Computed values

With r2SCAN+rVV10, we obtain for a single phosphorus atom on the (100) face of gold a shortest adatom–Au bond length at the saddle point of the hop with the lowest activation energy of 2.26 Å, an adatom height at the transition state of the easiest hop, relative to the clean surface's outermost atom of 1.64 Å, a q_Bader at the saddle point of the easiest hop of 0.21 e and an abs(μ_spin) on the adatom (Hirshfeld, easiest-hop saddle) of 0.00 Bohr magnetons.